DFT results

Crystal, Case, Method, Remark, Optical permittivity along a, Optical permittivity along b, Optical permittivity along c
(110) SrTiO3/BaTiO3 perovskite SL, "3 and 1 cation planes in turn, stress-free, space group Pm, pseudocubic axes a ≤ b", PBEsol, the same calculation in PBEsol on the r2SCAN+rVV10 structure missed its lab check; its symmetry isn't settled, 6.12, 6.12, 6.21
perovskite polymorph of SrSnO3, "(110)-oriented film under 0% biaxial strain, space group P-1, pseudocubic setting with a ≤ b", PBEsol, the same calculation in PBEsol on the r2SCAN+rVV10 structure missed its lab check; functionals give different space groups, 4.48, 4.49, 4.49
rutile TiO2 supercell (16 formula units) with 1 La and 1 Ta substituting for Ti atoms, "most stable configuration found, cell and ions fully relaxed, P1 symmetry, ideal rutile axes (a ≤ b)", PBEsol on r2SCAN+rVV10 geometries, this method missed its lab check; the rutile cell is partly reconstructed; the rutile cell can't hold a distortion that may lower it, 6.67, 6.75, 7.88
perovskite SrTiO3 with 1 Nb for Ti and 1 N for O in 4 formula units, "lowest arrangement found, stress-free, space group P4, pseudocubic axes a ≤ b ≤ c", PBEsol on r2SCAN+rVV10 geometries, this method missed its lab check, 6.21, 6.21, 6.30